Computed values

According to r²SCAN, without spin-orbit coupling, over all directions, tetragonal Zn<sub>2</sub>GeS<sub>4</sub> in I-42m has a mean electron effective mass of 0.32 m_e.
According to r2SCAN, YAsTe in Pnma has a mean electron effective mass of 0.22 m_e.